Formula & System & Method & Remark & Core-level O 1s binding energy (from the vacuum level of the adsorbate-free surface, calibrated to one measured line) [eV] & Core-level O 1s binding-energy shift (relative to the substrate's own line) [eV] \\
\hline
amorphous Ta$_{2}$O$_{5}$ surface with OH at an areal density of 4.7 nm⁻² & surface O atom (bonded to 2 Ta, and to Al of the adsorbate; 1.7 Å below the adsorbate-free surface's top heavy atom) beside the adsorbed product of the step O-AlMe(OiPr)* + H2O → O-Al(OH)(OiPr)* + CH4 (earlier: AlMe2(OiPr) monomer binds at O-H and loses Me as CH4), areal coverage of 0.79 per square nanometer & HSE06 ΔSCF on r2SCAN+rVV10 geometries & its lab check passed, but had no case like this; one small patch, and a learned potential made the glass; the surface is metastable, as it has a lower form; the product may have lower forms & 535.44 & 0.12 \\